Simulation summary

r2SCAN+rVV10 run on C8H7NO4S (space group P-1) finished: electrons per atom (filled shells, N 2p) = 1.9, band centre from the valence band top (filled shells, N 2p) = -8.26 eV, electrons per atom (filled shells, S 3p) = 3.8, band centre from the valence band top (filled shells, S 3p) = -2.90 eV